{"compound": "amorphous ternary oxide containing indium and gallium in a mole ratio of 2 to 1", "system": "Ga atom (bonded to 5 O; 3.31 Å from the defect) at interstitial H (charge -1; as a hydroxyl; nearest metals In at 2.6 Å, In at 2.6 Å, In at 2.6 Å, Ga at 2.8 Å and In at 2.9 Å)", "method": "LAK on r2SCAN geometries", "remark": "such values missed their lab check; a learned potential made the glass; it may ionize in a larger cell; metals trap two of the electrons, and in HSE06 such forms are almost never as stable as charge +1; the sign means little, as η is near 1", "quadrupole coupling C_Q of ⁷¹Ga [MHz]": 8.1}
{"compound": "amorphous ternary oxide containing gallium and zinc in a mole ratio of 2 to 1", "system": "Ga atom (bonded to 6 O; to 5 O without the defect; 2.37 Å from the defect) at interstitial H (charge -1; as a hydroxyl; nearest metals Zn at 2.3 Å, Ga at 2.4 Å, Zn at 2.9 Å, Ga at 2.9 Å and Ga at 3.1 Å)", "method": "LAK on r2SCAN geometries", "remark": "such values missed their lab check; a learned potential made the glass; metals trap two of the electrons; includes a lasting rearrangement of the glass", "quadrupole coupling C_Q of ⁷¹Ga [MHz]": -6.0}
{"compound": "a-Ga2O3", "system": "Ga atom (neighbours O at 1.83, 1.84 and 1.87 Å; H at 1.53 Å; nearest metal Ga at 3.01 Å; 1.53 Å from the defect) at interstitial H (charge -1; as H on metal; nearest metals Ga at 1.5 Å, Ga at 2.6 Å, Ga at 2.6 Å, Ga at 2.7 Å and Ga at 3.4 Å)", "method": "HSE06 on r2SCAN geometries", "remark": "such values missed their lab check; a learned potential made the glass; usually not the lowest form at this charge", "quadrupole coupling C_Q of ⁷¹Ga [MHz]": -24.4, "field-gradient asymmetry η": 0.60}
{"compound": "amorphous ternary oxide containing indium and gallium in a mole ratio of 1 to 5", "system": "Ga atom (bonded to 5 O; 2.53 Å from the defect) at an O vacancy (charge 0; the missing O was bonded to 1 In and 2 Ga; nearest metals In at 1.4 Å, Ga at 1.5 Å, Ga at 2.5 Å, In at 3.4 Å and Ga at 3.6 Å)", "method": "r2SCAN", "remark": "such values missed their lab check; a learned potential made the glass", "quadrupole coupling C_Q of ⁷¹Ga [MHz]": -24.3, "field-gradient asymmetry η": 0.77}
{"compound": "amorphous oxide with a metal composition of In:Ga:Zn = 1:4:1", "system": "Ga atom (bonded to 4 O at 1.82 to 1.88 Å) (the highest in coupling of 3 such), undefected host, quenched structure no. 3", "method": "r2SCAN", "remark": "such values missed their lab check; a learned potential made the glass", "quadrupole coupling C_Q of ⁷¹Ga [MHz]": 20.9, "field-gradient asymmetry η": 0.69}
{"compound": "amorphous ternary oxide containing gallium and zinc in a mole ratio of 5 to 1", "system": "Ga atom (bonded to 5 O at 1.83 to 2.05 Å), undefected host, quenched structure no. 4", "method": "r2SCAN", "remark": "such values missed their lab check; a learned potential made the glass", "quadrupole coupling C_Q of ⁷¹Ga [MHz]": 13.4, "field-gradient asymmetry η": 0.29}
{"compound": "amorphous In-Ga oxide (In:Ga = 1:2)", "system": "Ga atom (neighbours O at 1.81, 1.84, 1.86 and 1.90 Å; nearest metal In at 2.93 Å; 1.99 Å from the defect) at an O vacancy (charge +2; the missing O was bonded to 1 In and 2 Ga; nearest metals Ga at 1.7 Å, Ga at 2.0 Å, In at 2.5 Å, Ga at 3.0 Å and Ga at 3.0 Å)", "method": "LAK on r2SCAN geometries", "remark": "such values missed their lab check; a learned potential made the glass", "quadrupole coupling C_Q of ⁷¹Ga [MHz]": -14.2, "field-gradient asymmetry η": 0.63}
{"compound": "amorphous oxide with a metal composition of In:Ga:Zn = 3:2:1", "system": "Ga atom (bonded to 5 O; 3.97 Å from the defect) at interstitial H (charge +1; as a hydroxyl; nearest metals Ga at 2.4 Å, In at 2.5 Å, In at 2.8 Å, In at 2.9 Å and In at 3.0 Å)", "method": "r2SCAN", "remark": "such values missed their lab check; a learned potential made the glass", "quadrupole coupling C_Q of ⁷¹Ga [MHz]": 15.6, "field-gradient asymmetry η": 0.15}
{"compound": "amorphous oxide with a metal composition of In:Ga:Zn = 2:3:1", "system": "Ga atom (neighbours O at 1.87, 1.88 and 1.93 Å; H at 1.53 Å; nearest metal Ga at 3.02 Å; 1.53 Å from the defect) at an O vacancy with one H 3.0 Å away (charge -1; as H on metal; the missing O was bonded to 2 Ga and 1 Zn; the metals nearest to the vacant site are Zn at 1.8 Å, In at 2.0 Å, In at 2.5 Å, Ga at 3.3 Å and Ga at 3.5 Å)", "method": "HSE06 on r2SCAN geometries", "remark": "such values missed their lab check; a learned potential made the glass; metals trap two of the electrons, and in HSE06 such forms are almost never as stable as charge +1; includes a lasting rearrangement of the glass", "quadrupole coupling C_Q of ⁷¹Ga [MHz]": -29.3, "field-gradient asymmetry η": 0.64}
{"compound": "amorphous ternary oxide containing indium and gallium in a mole ratio of 3 to 1", "system": "Ga atom (bonded to 4 O at 1.83 to 1.87 Å), undefected host, quenched structure no. 6", "method": "HSE06 on r2SCAN geometries", "remark": "such values missed their lab check; a learned potential made the glass", "quadrupole coupling C_Q of ⁷¹Ga [MHz]": -14.9}
{"compound": "amorphous oxide with a metal composition of In:Ga:Zn = 1:2:1", "system": "Ga atom (bonded to 5 O at 1.83 to 2.26 Å), undefected host, quenched structure no. 6", "method": "r2SCAN", "remark": "such values missed their lab check; a learned potential made the glass", "quadrupole coupling C_Q of ⁷¹Ga [MHz]": -17.6, "field-gradient asymmetry η": 0.54}
{"compound": "amorphous ternary oxide containing indium and gallium in a mole ratio of 1 to 1", "system": "Ga atom (bonded to 4 O and 1 H; to 4 O without the defect; 1.62 Å from the defect) at an O vacancy holding two H (charge 0; as two H on metals; the missing O was bonded to 3 Ga; nearest metals Ga at 1.6 Å, Ga at 2.1 Å, Ga at 2.4 Å, In at 3.3 Å and Ga at 3.4 Å)", "method": "HSE06 on r2SCAN geometries", "remark": "such values missed their lab check; a learned potential made the glass; includes a lasting rearrangement of the glass", "quadrupole coupling C_Q of ⁷¹Ga [MHz]": -20.2}